DFT-r2SCAN gives an O atom (neighbours Ga at 1.82 Å (which has 4 O), Zn at 2.09 Å (5 O), In at 2.15 Å (4 O); 3.84 Å from the defect) at interstitial H (charge -1; as H on metal; nearest metals In at 1.9 Å, In at 2.1 Å, Ga at 3.1 Å, Zn at 3.3 Å and Zn at 3.5 Å) in low-density a-InGaZnO4 model with ρ = 5.24 g·cm⁻³ (remark: not checked against measurements; a learned potential made the glass; usually not the lowest form at this charge; without the cell's charged background, about 0.2 eV higher per unit of positive charge; with the core hole its sign may differ) an initial-state oxygen 1s core-electron binding energy minus its mean value in the film without defects of -0.45 eV and an O 1s binding energy shift without final-state effects, relative to the same atom in the absence of the defect of -0.62 eV. PBEsol ΔSCF on r²SCAN+rVV10 geometries gives a surface Ru atom (bonded to 6 Al and 4 Ru, and to Cl of the adsorbate; 0.1 Å above the adsorbate-free surface's top heavy atom) beside intact adsorbed SiMe3Cl on clean RuAl(110) slab (coverage = 1.00/nm2) (remark: its lab check passed, but had no case like this; at best metastable, as a reacted form is lower) a ΔE_B(Ru 3d5/2) relative to the substrate line of 0.06 eV. PBEsol ΔSCF on r²SCAN+rVV10 geometries predicts that a C atom (bonded to H, 2 C and Ru; one of 4 alike) of intact adsorbed tricarbonyl(1,3-cyclohexadiene)ruthenium on adsorbate-free Ru(0001) (coverage = 0.99/nm2) (remark: its lab check passed, but had no case like this; at best metastable, as a reacted form is lower; a charge-transfer final state, so the main line may lie higher) has a C 1s binding energy (referenced to the Fermi level, calibrated to one measured line) of 284.09 eV. r²SCAN+rVV10//rev-vdW-DF2 predicts that an adlayer of iPr-amd on Co/Si-terminated CoSi2(110) (1.62 nm² cell, iPr-amd: N,N'-diisopropylacetamidinate) (remark: not checked against measurements) has a ΔE_f per adsorbate at θ = 0.6 nm⁻² (ref. CH4(g), NH3(g), H2(g)) of 5.77 eV, a ΔE_f per adsorbate at θ = 1.2 nm⁻² (ref. CH4(g), NH3(g), H2(g)) of 5.82 eV and a ΔE_f per adsorbate at θ = 1.9 nm⁻² (ref. CH4(g), NH3(g), H2(g)) of 6.20 eV. transition-state theory on rev-vdW-DF2//r²SCAN+rVV10 gives the reaction O-WF5* + NH3 → O-WF4(NH2)* + HF (co-reactant's ligand exchange; following O-H* + WF6 → O-WF5* + HF; the grafted W is bonded to one O of the surface) on α-cristobalite SiO2(101) surface with a single-silanol density of 4.9 nm⁻² (surface cell area 1.63 nm²) (remark: r2SCAN+rVV10 missed its lab check on barriers; a higher saddle may lie on the way; a lower path may exist; the products lie above the transition state) a log₁₀ of the first-order rate constant for reaction from the adsorbed state, in s⁻¹, at 300 °C of 4.7 and a log₁₀ of the first-order rate constant for reaction from the adsorbed state, in s⁻¹, at 400 °C of 5.9. ωB97X-D3(BJ) predicts that gaseous nBuNH2⁺ (doublet, cation of: butylamine) has a shortest carbon–hydrogen bond length of 1.098 angstrom, a longest bonded C–H distance of 1.117 angstrom, a shortest bond distance r(C–C) of 1.522 angstrom, a longest C–C bond of 1.554 angstrom, a C–N bond length of 1.414 angstrom and a N–H bond length of 1.020 angstrom. r²SCAN+rVV10 predicts that a suspended 4-cation-layer-thick membrane cut parallel to the (011) plane of polar orthorhombic HfO2 (Pmn2_1) (indices referred to a 3.4 × 5.1 × 3.8 Å cell, clean surfaces, faces labeled by the as-cut polarization) (remark: this method missed its lab check; the film left that phase as it relaxed, and what it became depends on the search) has a (d_1,2 − d_bulk)/d_bulk for cation planes numbered from the +P face of 3.8 %, a (d_2,3 − d_bulk)/d_bulk for cation planes numbered from the +P face of 3.5 % and a (d_3,4 − d_bulk)/d_bulk for cation planes numbered from the +P face of 3.8 %. rev-vdW-DF2 predicts that the reaction TaNF4* → TaF4* + N* on N-terminated ε-TaN(10-11) (remark: the saddle has no imaginary mode on a rigid slab; the barrier may be too low, as DFT didn't follow the whole path) has a length of the breaking Ta-N bond in the transition state of 3.24 angstrom, a net Bader charge of the adsorbate at the transition state of -1.40 e and a ZPVE correction to the forward barrier height of -0.03 eV. DFT-r2SCAN predicts that an O atom (of a hydroxyl; neighbours Zn at 1.94 Å (which has 4 O), In at 2.33 Å (4 O), In at 2.47 Å (7 O); H at 0.976 Å; 0.98 Å from the defect) at interstitial H (charge -1; as a hydroxyl; nearest metals Zn at 2.4 Å, Zn at 2.5 Å, In at 2.6 Å, In at 2.6 Å and In at 2.8 Å) in amorphous In-Zn-O with In:Zn = 1:2 (remark: not checked against measurements; a learned potential made the glass; it may ionize in a larger cell; metals trap two of the electrons, and in HSE06 such forms are almost never as stable as charge +1; includes a lasting rearrangement of the glass; without the cell's charged background, about 0.2 eV higher per unit of positive charge; with the core hole its sign may differ) has an initial-state oxygen 1s core-electron binding energy minus its mean value in the film without defects of 0.00 eV and an O 1s binding energy shift without final-state effects, relative to the same atom in the absence of the defect of -0.03 eV. HSE06 on r²SCAN geometries gives an O atom (neighbours Ga at 1.86 Å (which has 4 O), Zn at 1.97 Å (4 O), In at 2.19 Å (5 O), In at 2.35 Å (6 O); 3.06 Å from the defect) at an O vacancy holding one H (charge 0; as H on metal; the missing O was bonded to 2 In, 1 Ga and 1 Zn; nearest metals In at 2.0 Å, In at 2.0 Å, In at 2.6 Å, In at 3.3 Å and Ga at 3.5 Å) in non-crystalline In–Ga–Zn oxide with [In]:[Ga]:[Zn] = 5:1:3 (remark: a learned potential made the glass; the structure isn't a minimum in HSE06; it may ionize in a larger cell; this form is never the stable one in HSE06) a s contribution to the local spin moment in the PAW sphere of 0.005 electrons and a p component of the local spin magnetization in the PAW sphere of 0.040 electrons. DFT-HSE06 gives missing oxygen atom in the amorphous In2O3 network (mean value over the sites) (remark: a learned potential made the glass; probably too shallow; leaves out levels buried in the valence band, so may be too shallow; some of its traps are shallow in r2SCAN, and may ionise in a larger cell) an occupied Kohn–Sham defect level relative to the CBM, q = 0 of -0.65 eV. PBEsol + Boltzmann transport with a constant mean free path predicts that MgSr [No. 221] (r2SCAN lattice parameters and atomic positions) (remark: the same calculation in r2SCAN missed its lab check) has an ordinary low-field Hall coefficient R_H at 295 K (negative for electrons) of 1.27 ×10⁻¹⁰ m³/C. r²SCAN+rVV10//rev-vdW-DF2 gives adsorbed CCC on Si-terminated tetragonal MoSi2(112) (remark: the same calculation in rev-vdW-DF2 missed its lab check; the surface itself rearranges) a formation energy ΔE_f with respect to gaseous CH4 and H2 of 5.63 eV. ωB97M-V//PBE0-D3(BJ) gives gaseous RhF3 a spin multiplicity 2S+1 of the electronic ground state of 3. r²SCAN+rVV10 on rev-vdW-DF2 geometries predicts that an ordered monolayer of the phosphonic acid C8H19O3P (R-PO(OH)2 → RPO3* + H2, R = octyl) on bare Mo(110) substrate (coverage 3.58 molecules nm⁻², 1 per surface cell) (remark: this kind of calculation missed its lab check; such changes were mostly too negative) has a ΔWF upon coating of -1.91 eV. harmonic transition-state theory on rev-vdW-DF2 predicts that the decomposition of CH2CHC* into CHCHC* and H* over Ni/Si-terminated NiSi(010) (lattice constants ordered b < a < c) (remark: this method missed its lab check on barriers) has a log10 of the forward rate constant in s⁻¹ at 200 °C of 0.7, a log10 of the forward rate constant in s⁻¹ at 300 °C of 2.9, a log10 of the forward rate constant in s⁻¹ at 400 °C of 4.4 and a log₁₀(k_−1/s⁻¹), reverse step, per site with θ = 1 for each reacting adsorbate, T = 300 °C of 3.4.